DFT results

DFT-r2SCAN gives orthorhombic Cu2Te (Imm2, #44) (remark: doubtful: it includes the strain energy of another functional's geometry) an energy relative to the Fm-3m structure of 5.22 meV/atom.